We ran BEEF-vdW on rescaled rev-vdW-DF2 geometries on a layer of atomic N on the Ni/Si-terminated NiSi(111) surface (axes b < a < c, 5.2 N atoms/nm²) (remark: the same calculation in rev-vdW-DF2 missed its lab check on pure metals; the layer reconstructs the surface, and other reconstructions may be lower) and found that its mean adsorption energy per N atom (N taken from gaseous NH3 minus 3/2 H2, negative if exothermic) is 0.16 eV.